First-principles data

Task: estimate the HSE06+D3(BJ) result for GeSSe (space group Pc).
Answer: calculated VBM–CBM gap 2.8 eV

Task: estimate the DFT (LDA) result for the Mo-Ru-Co compound MoRu2Co (space group P-6m2, no. 187).
Answer: D(E) averaged from about 0.2 eV below to about 0.2 eV above EF 1.168 states/eV per atom, spin polarization around the Fermi energy 2.50 % and maximum site-projected spin moment 1.029 μ_B

Task: estimate the DFT (LDA) result for YScAlN3 (yttrium scandium aluminum nitride) (space group P3m1, no. 156) ([1-100] axis strained uniaxially by -1.2%).
Answer: ΔE vs. the undeformed cell 1.647 meV/atom and longitudinal stress in uniaxial tension (+) or compression (−) -3.907 GPa

Task: estimate the DFT-PBE result for BaCaYAsO6 (space group F-43m, no. 216) (remark: doubtful).
Answer: electron effective mass m* 0.42 m0